## interstitial H near the interface of HfSiO4 on Si(001), 0.2 Å into the amorphous HfSiO4 from interface 1, the upper (001) face of Si against HfSiO4, bonded to 1 Hf + 1 Si at charge +1, bonded to 1 Si at charge -1, Fermi level at the VBM of Si, against H2 molecules
DFT-HSE06 results
remark: one site in one model; includes a wider rearrangement of the stack; not converged with the cell's size; not checked against measurements
formation energy (charge +1): -0.91 eV

## interstitial O near the interface of amorphous Al2O3 on amorphous In3GaZn2O8, 1.3 Å into the amorphous Al2O3 from interface 1, bonded to 2 O at charge +2, bonded to 3 Al at charge -2
DFT-HSE06 results
remark: one site in one model; a metastable level; the defect moves or rebonds away from this site; its depth differs with its charge; this method missed its lab check
transition level above valence band of amorphous In3GaZn2O8 (-1/-2): 1.36 eV
transition level below conduction band of amorphous In3GaZn2O8 (-1/-2): 0.90 eV
transition level above valence band of amorphous Al2O3 (-1/-2): 1.25 eV
transition level below conduction band of amorphous Al2O3 (-1/-2): 4.19 eV

## clean platinum (111) surface, reaction NH2* → NH* + H* (ligand's decomposition on a metal; following NH3 → NH2* + H), 1.07 nm² slab cell
r2SCAN+rVV10 results
remark: not checked against measurements; its electronic state is in doubt
reaction energy: 0.13 eV
reaction energy (to the product, at the best site found): -0.09 eV

## reaction Ir(EtCp)* + O* → Ir(cyclo[C(CH2CH2)CHCHCHCH])* + OH* on Ir(100)
harmonic transition-state theory on RPBE//rev-vdW-DF2 results
log10 of the forward rate constant in s⁻¹ (200 °C, per site at unit coverages): -2.4
log10 of the forward rate constant in s⁻¹ (300 °C, per site at unit coverages): 0.1
log10 of the forward rate constant in s⁻¹ (400 °C, per site at unit coverages): 1.8

## amorphous Ga-Zn-O with Ga:Zn = 5:1, Ga atom (bonded to 5 O; 3.85 Å from the defect) at interstitial H (charge +1; as a hydroxyl; nearest metals Ga at 2.3 Å, Ga at 2.4 Å, Ga at 2.7 Å, Ga at 2.9 Å and Ga at 3.1 Å)
DFT-r2SCAN results
remark: not checked against measurements; a learned potential made the glass; without the cell's charged background, about 0.2 eV higher per unit of positive charge; with the core hole its sign may differ
initial-state Ga 1s binding-energy shift (relative to its element's mean in the defect-free film): -0.04 eV
initial-state Ga 1s binding-energy shift (relative to the same atom without the defect): -0.04 eV

## single Ag adatom at a type-A step edge (square microfacet) of Al(111)
transition-state theory on r2SCAN+rVV10 results
remark: this method missed its lab check on barriers
rate per path of hopping along the step's foot (25 °C): 1.3e+06 s⁻¹
rate per path of hopping along the step's foot (100 °C): 2.5e+07 s⁻¹
rate per path of hopping along the step's foot (250 °C): 7.1e+08 s⁻¹
rate per path of hopping along the step's foot (400 °C): 4.5e+09 s⁻¹

## hydroxylated ($\bar{1}$11) surface of monoclinic HfO$_2$ with 2.3 terminal and 2.3 bridging OH groups per nm², N atom (in C2CoNO3; bonded to O and Co) of the adsorbed product of the step Co(CO)3(NO) → Co(CO)2(NO)* + CO, θ = 0.76 nm⁻²
PBEsol ΔSCF on r2SCAN+rVV10 geometries results
remark: its lab check passed, but had no case like this; the product may have lower forms; less sure, as electrons probably drifted into a level that the hole pulls down
core-level N 1s binding energy (from the vacuum level of the adsorbate-free surface, calibrated to one measured line): 406.70 eV

## sphalerite-type CdTe, As-for-Te substitution, lowest-energy structure taken separately for each charge
DFT-r2SCAN results
remark: not checked against measurements
relaxation volume (charge -1, Fermi level at the valence band top): -16.4 Å³
relaxation volume (charge -1, Fermi level at the conduction band bottom): -29.2 Å³
slope of the formation energy with tensile biaxial strain in the (001) plane (charge -1, Fermi level at the valence band top): 27 meV/%
slope of the formation energy with tensile strain under uniaxial stress along [110] (charge -1, Fermi level at the valence band top): 14 meV/%

## hydroxylated hexagonal La2O3(0001), with 10.0 OH per nm², surface O atom (bonded to H and 2 La, and to Zr of the adsorbate; level with the adsorbate-free surface's top heavy atom) beside the adsorbed product of the step O-H* + O-Zr(NMe2)3* → (O)2Zr(NMe2)2* + HNMe2 (earlier: Zr(NMe2)4 binds at O-H and loses NMe2 as HNMe2), coverage 0.83 per nm²
HSE06 ΔSCF on r2SCAN+rVV10 geometries results
remark: its lab check passed, but had no case like this; one of several forms of this termination; the surface is metastable, as it has a lower form; the substrate's O line converged slowly; the product may have lower forms; a little less sure, as it converged slowly
core-level O 1s binding-energy shift (relative to the substrate's own line): 2.76 eV

## amorphous Ga$_2$O$_3$ (a-Ga$_2$O$_3$), Ga atom (with a share of the trapped electrons; neighbours O at 1.88, 1.97, 2.08 and 2.08 Å; nearest metal Ga at 2.54 Å; 1.65 Å from the defect) at an O vacancy (charge 0; the missing O was bonded to 3 Ga; nearest metals Ga at 1.4 Å, Ga at 1.7 Å, Ga at 2.3 Å, Ga at 3.0 Å and Ga at 3.6 Å)
DFT-r2SCAN results
remark: a learned potential made the glass
gain of s electrons in the atom's sphere (relative to the same atom without the defect): 0.07

## amorphous InGaZnO4 with 6.9 OH per nm², band of the O-H stretch of hydrogen-bonded OH bonded to Ga and In (one mode per cell) at the reacting site before the step O-H* + MoO2Cl2 → O-MoO2Cl* + HCl, 1.2 nm² cell
rev-vdW-DF2 results
remark: such values missed their lab check in r2SCAN+rVV10; one small patch, and a learned potential made the glass
harmonic wavenumber: 3225 cm-1

## AlH(CH$_3$)/CoAl(110) adsorption system (Al/Co-terminated, 14.3 Al/nm² preadsorbed), simulation cell of 0.91 nm² in the surface plane
rev-vdW-DF2 results
remark: this method missed its lab check on clean surfaces
formation energy (against Al(s) and CH4(g)): 0.02 eV
change in adsorption energy from the clean surface (positive if weaker): 1.57 eV

## gaseous SeH(NHtBu), name: (tert-butylamido)hydridoselenium
binary-encounter-Bethe (BEB) theory on G0W0 levels//ωB97X-D3(BJ) results
remark: not checked against measurements
total electron-impact ionization cross section at 70 eV: 19.0 Å²
total electron-impact ionization cross section at 100 eV: 18.3 Å²
total electron-impact ionization cross section at 200 eV: 14.2 Å²
total electron-impact ionization cross section at 500 eV: 8.17 Å²
total electron-impact ionization cross section at 1000 eV: 4.91 Å²

## Ga vacancy near the pseudomorphic In$_{0.5}$Ga$_{0.5}$As/InP(001) interface, 2.3 Å into the In0.5Ga0.5As from interface 1, at a site bonded to 4 As, Fermi level at the VBM of In0.5Ga0.5As, against α-Ga
HISS results
remark: one site in one model; the defect moves or rebonds away from this site; a hybrid's energy for a metal is a doubtful reference; not checked against measurements
formation energy (charge +3): 3.05 eV
formation energy (charge +2): 3.44 eV

## MgO(100) with each replaced O exchanged for 2 Cl, 5.7 per nm², starting from the bare surface, recoil ejection of Mg from the surface, momentum imparted along the outward normal to Mg lying 1.42 Å below the uppermost atom and held to the surface by 6 Mg-Cl bonds, 1.41 nm² surface cell at 0 K
DFT-r2SCAN results
remark: not checked against measurements
frozen-atom removal energy (to take neutral Mg far away with every atom frozen): 9.56 eV

## third transition state in the aqueous cleavage of the Ge-Ge bond of Ge(OGeH3)(GeH3)2-GeH3 (a cluster model of germanium under its native oxide) by water, 3 further explicit waters, in pure water, associative path; at this point: H transfer
B3LYP-D4/C-PCM results
Ge-Ge distance (bond to the leaving group): 4.439 Å
magnitude of the imaginary frequency: 884 cm-1